DFT results

GaP (P4_2/mnm), (001) face, 5.8 Å film by r²SCAN => electron affinity 4.72 eV; vs experimental value: GaP (zincblende, F-43m): electron affinity 3.8 eV (298 K)
AlZnFe2 (P4/mmm), neutral Zn antisite on the Al site, 32-atom cell by PBEsol => density of states within about 0.4 eV of the Fermi level 0.719 states/eV per atom, spin polarisation near the Fermi level -54.75 %, net spin moment of the cell 32.54 μB, largest spin moment on one atom 2.149 μB
Sn4ZrHf2Au4 (Fmm2) by r²SCAN => lattice constant a 9.112 Å, lattice constant b 9.113 Å, lattice constant c 12.77 Å
TeO3 (C2/m), sheet, 1 layer by HSE06+D3 => cleavage energy 0.21 J/m2
TiNbMoAl (P4mm), (110) surface, 9.2 Å film by r²SCAN => density of states within about 0.2 eV of the Fermi level 0.773 states/eV per atom
ordered Mg0.25Zn0.75S0.75Te0.25 (Pm), neutral missing Zn atom (site 2 of 3), 32-atom cell by LDA (remark: doubtful) => net spin moment of the cell 0.130 μB, largest spin moment on one atom 0.048 μB
Y3Ru2Ge4 (C2/m), (010) surface, 6.4 Å film by HSE06 => work function 3.92 eV
ordered Cs0.5Rb0.5HCl2 (I422), (100) face, 7.2 Å film by LDA => ionization energy 7.24 eV
Cr8WNb3 (P3m1), Zr at the Nb position (next to 12 Cr, 3 Nb and 1 W), 1 in 9 by optB88-vdW (remark: doubtful: it includes the strain energy of another functional's geometry) => substitution energy -0.05 eV
Ti3Ca2O8 (C2/m), (110) face, 10.4 Å film by HSE06 => surface energy 0.88 J/m2
Ga2Ag3, (0001) film, about 11 Å thick by HSE06 => theoretical band gap 0.00 eV
Pd2ZrSi2 (Cmc2_1) by rev-vdW-DF2 => density of states within about 0.2 eV of the Fermi level 0.392 states/eV per atom
CuMgSb (Cmc2_1), neutral Mg antisite on the Cu site, 24-atom cell, from the pure elements by SevenNet-l3i5 (machine-learned potential) => defect formation energy 0.28 eV
fergusonite LuNbO4 (C2/c), Au substituting for Nb, 1 in 4 by HSE06 => theoretical widest gap near the Fermi level 3.146 eV, theoretical gap between filled and empty levels 3.146 eV
NbTi2Sb, (110) film, about 10 Å thick (on the ordered crystal's own axes) by r²SCAN => theoretical band gap 0.00 eV
AlCrZrC (P-6m2), (11-20) face, 6.1 Å film by PBEsol => mean distance to the nearest neighbour 2.154 Å, distance between the film's outermost nuclei 4.934 Å, shortest distance between two atoms 1.858 Å
BaHAt (P4/nmm) by rVV10 => theoretical widest gap near the Fermi level 2.606 eV, theoretical gap between filled and empty levels 2.606 eV
CuPd2Sc (I4/mmm), (100) face, 8.0 Å film by r²SCAN => mean distance to the nearest neighbour 2.682 Å, distance between the film's outermost nuclei 6.055 Å, shortest distance between two atoms 2.666 Å
Ni4W (C2/m), Pt at the Ni position, 1 in 24 by HSE06 => density of states within about 0.4 eV of the Fermi level 0.527 states/eV per atom
Ga2Al4N3P3 (P3m1), Sn substituting for Ga (4-fold site), 1 in 8 by PBEsol (remark: doubtful) => substitution energy 1.63 eV
HfMn4In (F-43m), neutral In vacancy, 24-atom cell, from the pure elements by PBEsol => defect formation energy 3.06 eV
Al4AuPtBa2, (010) film, about 8 Å thick (on the ordered crystal's own axes) by HSE06 (remark: doubtful: this k-mesh is coarse for a metal) => work function 3.77 eV
ordered NbAs0.25P0.75 (Pmm2), Ti at the Nb position (site 1 of 6), 1 in 16 by r²SCAN => substitution energy -0.06 eV
BiTi2Zr2Sb (I4mm), (100) face, 4.0 Å film by LDA => work function 3.48 eV
MgZnGa (P-6m2), (11-20) surface, 6.5 Å film by r²SCAN => work function 4.24 eV
Y4Ag2InGa (R-3m), (11-20) surface, 10.2 Å film by PET-OMAD-S (machine-learned potential) => surface energy 0.96 J/m2
BiIn2Sr (Pmmn), (001) face, 15.2 Å film by HSE06 => density of states within about 0.2 eV of the Fermi level 0.338 states/eV per atom
La4As3Se (P2/c), neutral missing Se atom, 32-atom cell, from the pure elements by MACE-MPA-0 (machine-learned potential) => defect formation energy 4.62 eV
SnCdPb2Te4 (P4mm), (110) face, 6.3 Å film by PBEsol => ionization energy 4.26 eV
FeRbCs2F6 (Fm-3m), (110) face, 6.5 Å film by r²SCAN => net moment 0.50 μB/atom
Mo3SeS3Te2 (Cm) by rVV10 (remark: doubtful) => mean electron mass 0.68 m_e
WMo3S3Se5 (Pm), P substituting for S (site 1 of 3), 1 in 6 by r2SCAN+D3(BJ) => lattice constant a 5.651 Å, lattice constant b 3.266 Å, lattice constant c 12.62 Å, mean distance from the doped site to its 3 nearest neighbours 2.405 Å, change in volume per atom -0.778 %